With PBEsol, we obtain for tetragonal (P42/nmc) Hf0.5Zr0.5O2 with Sc on 12.5% of the cation sites and compensating vacancies on 3.12% of the O sites (stress-free, one quasi-random Hf14Zr14Sc4O62 cell) (remark: the same calculation in r2SCAN+rVV10 missed its lab check) an energy relative to the polar Pca21 phase of 4.8 meV per formula unit.

Calculations on monoclinic (P21/c) ZrO2 with Al on 3.12% of the cation sites, Gd on 3.12% of the cation sites and compensating vacancies on 1.56% of the O sites (stress-free, one quasi-random Zr30AlGdO63 cell) with PBEsol (remark: not checked against measurements) yield an energy relative to the polar Pca21 phase of -48.6 meV per formula unit.

With PBEsol, we obtain for P42/nmc Hf$_{0.5}$Zr$_{0.5}$O$_{2}$ containing 3.12 cation% Y, 3.12 cation% Sc and compensating vacancies on 1.56% of O sites (stress-free, Hf$_{15}$Zr$_{15}$YScO$_{63}$ SQS supercell, one configuration) (remark: the same calculation in r2SCAN+rVV10 missed its lab check) an energy relative to the polar Pca21 phase of 23.7 meV per formula unit.

Calculations on the antipolar Pbca phase of HfO$_{2}$ with Sm substituted on 18.8% of the cation sites and 4.69% of the O sites vacant for charge compensation (stress-free, Hf$_{26}$Sm$_{6}$O$_{61}$ SQS supercell, one configuration) with PBEsol (remark: not checked against measurements; the polar phase is strongly distorted; a more distorted form of the stress-free antipolar phase is lower) yield an energy relative to the polar Pca21 phase of 5.5 meV per formula unit.

Calculations on P42/nmc ZrO$_{2}$ containing 3.12 cation% Y, 3.12 cation% Ga and compensating vacancies on 1.56% of O sites (stress-free, Zr$_{30}$YGaO$_{63}$ SQS supercell, one configuration) with r2SCAN (remark: the same calculation in r2SCAN+rVV10 missed its lab check) yield an energy relative to the polar Pca21 phase of -2.1 meV per formula unit.

Calculations on P42/nmc Hf$_{0.5}$Zr$_{0.5}$O$_{2}$ containing 6.25 cation% La, 3.12 cation% Ti and compensating vacancies on 1.56% of O sites (stress-free, Zr$_{15}$Hf$_{14}$La$_{2}$TiO$_{63}$ SQS supercell, one configuration) with LDA (remark: the same calculation in r2SCAN+rVV10 missed its lab check) yield an energy relative to the polar Pca21 phase of -5.3 meV per formula unit.

Calculations on tetragonal (P42/nmc) ZrO2 with Ce on 6.25% of the cation sites (stress-free, one quasi-random Zr30Ce2O64 cell) with LDA (remark: the same calculation in r2SCAN+rVV10 missed its lab check) yield an energy relative to the polar Pca21 phase of -3.9 meV per formula unit.

Calculations on Be-doped tetragonal (P42/nmc) HfO$_{2}$ with Be on 3.12% of cation sites and compensating vacancies on 1.56% of O sites (stress-free, Hf$_{31}$BeO$_{63}$ SQS supercell, one configuration) with r2SCAN+rVV10 (remark: this method missed its lab check; the tetragonal cell is distorted, and is tetragonal only on average) yield an energy relative to the polar Pca21 phase of 33.9 meV per formula unit.

With PBEsol, we obtain for antipolar orthorhombic (Pbca) Hf0.5Zr0.5O2 with N on 9.38% of the anion sites and compensating vacancies on 4.69% of the O sites (stress-free, one quasi-random Hf16Zr16O55N6 cell) (remark: not checked against measurements; a more distorted form of the stress-free polar phase is lower) an energy relative to the polar Pca21 phase of -16.4 meV per formula unit.

With r2SCAN+rVV10, we obtain for tetragonal (P42/nmc) ZrO2 with Gd on 6.25% of the cation sites, Sc on 6.25% of the cation sites and compensating vacancies on 3.12% of the O sites (stress-free, one quasi-random Zr28Gd2Sc2O62 cell) (remark: this method missed its lab check; a more distorted form of the stress-free polar phase is lower) an energy relative to the polar Pca21 phase of -22.4 meV per formula unit.

Calculations on tetragonal (P42/nmc) ZrO2 with Al on 3.12% of the cation sites and Ta on 3.12% of the cation sites (stress-free, one quasi-random Zr30AlTaO64 cell) with PBEsol (remark: the same calculation in r2SCAN+rVV10 missed its lab check) yield an energy relative to the polar Pca21 phase of 14.3 meV per formula unit.

With r2SCAN+rVV10, we obtain for Zn-doped tetragonal (P42/nmc) ZrO$_{2}$ with Zn on 6.25% of cation sites and compensating vacancies on 3.12% of O sites (stress-free, Zr$_{30}$Zn$_{2}$O$_{62}$ SQS supercell, one configuration) (remark: this method missed its lab check) an energy relative to the polar Pca21 phase of -16.8 meV per formula unit.

Calculations on Hf$_{0.5}$Zr$_{0.5}$O$_{2}$ in the tetragonal P42/nmc phase with 12.5% titanium substitution on the cation sublattice (stress-free, Hf$_{14}$Zr$_{14}$Ti$_{4}$O$_{64}$ SQS supercell, one configuration) with HSE06 on r2SCAN+rVV10 geometries (remark: the same calculation in r2SCAN+rVV10 missed its lab check; the tetragonal cell is distorted, and is tetragonal only on average) yield an energy relative to the polar Pca21 phase of 14.6 meV per formula unit.

Calculations on non-polar orthorhombic (Pbcn) HfO2 with Ce on 12.5% of the cation sites, with the dopants filling adjacent cation planes in turn, normal to the polar phase's a axis (no external stress, supercell composition Hf$_{28}$Ce$_{4}$O$_{64}$) with r2SCAN (remark: not checked against measurements) yield an energy relative to the polar Pca21 phase of 32.0 meV per formula unit.

Calculations on P42/nmc Hf$_{0.5}$Zr$_{0.5}$O$_{2}$ containing 12.5 cation% Gd, 6.25 cation% Ti and compensating vacancies on 3.12% of O sites (stress-free, Hf$_{13}$Zr$_{13}$Gd$_{4}$Ti$_{2}$O$_{62}$ SQS supercell, one configuration) with r2SCAN (remark: the same calculation in r2SCAN+rVV10 missed its lab check; the polar phase is strongly distorted; the tetragonal cell is distorted, and is tetragonal only on average) yield an energy relative to the polar Pca21 phase of -20.5 meV per formula unit.

With PBEsol, we obtain for undoped tetragonal ZrO$_{2}$ (P42/nmc) with charge-uncompensated vacancies on 3.12% of O sites (no external stress, supercell composition Zr$_{32}$O$_{62}$) (remark: the same calculation in r2SCAN+rVV10 missed its lab check) an energy relative to the polar Pca21 phase of 20.1 meV per formula unit.